Formula	Space group	System	Functional	Remark	Result
TiWRu3Co2Ni	I212121	at 8 GPa	r2SCAN	-	density of states within about 0.4 eV of the Fermi level 0.892 states/eV per atom
cubic Cu3Ge	Pm-3m	pressurized to 9 GPa	PBEsol	doubtful: the average over energy may be far from the value at the Fermi level itself, and can even change the other way	density of states within about 0.4 eV of the Fermi level 0.291 states/eV per atom
TiAlO3	Pnma	+1.5% biaxial strain in the (001) plane	WC	-	density of states within about 0.4 eV of the Fermi level 0.437 states/eV per atom; spin polarisation near the Fermi level 96.68 %; largest spin moment on one atom 0.817 μB
YNi4B	P6/mmm	at 10 GPa	vdW-DF2	-	density of states within about 0.4 eV of the Fermi level 0.520 states/eV per atom
TiMo2TaS8	P-6m2	-	vdW-DF3-opt1	-	density of states within about 0.4 eV of the Fermi level 0.311 states/eV per atom
tetragonal Hf2CoPd9	P4/mmm	-	PBEsol	-	density of states within about 0.4 eV of the Fermi level 0.705 states/eV per atom; spin polarisation near the Fermi level -41.36 %; largest spin moment on one atom 2.123 μB
hexagonal Zr5MnSb3	P63/mcm	spin-restricted	MS-B86bl	-	density of states within about 0.4 eV of the Fermi level 0.745 states/eV per atom
Cr5B3	I4/mcm	-	LDA	-	density of states within about 0.4 eV of the Fermi level 0.816 states/eV per atom
trigonal Hf4S5Te3	P3m1	-	MGGAC	-	density of states within about 0.4 eV of the Fermi level 0.211 states/eV per atom
tetragonal NbCo2Ag	P4/mmm	P4/mmm ordered phase, 33% dissimilar pairs	PBEsol	-	density of states within about 0.4 eV of the Fermi level 0.709 states/eV per atom; energy relative to the Fm-3m order -39.16 meV/atom
orthorhombic TiNbAl6	Cmme	pressurized to 4 GPa	r2SCAN	-	density of states within about 0.4 eV of the Fermi level 0.282 states/eV per atom
monoclinic NbRu3O8	C2/m	pressurized to 5 GPa	PBEsol	-	density of states within about 0.4 eV of the Fermi level 0.692 states/eV per atom